Calculations on LaCoO3 in Imma with a test of r²SCAN+U's magnetic order (no splitting calculated) yield a mean altermagnetic splitting in HSE06 of 0.000 eV.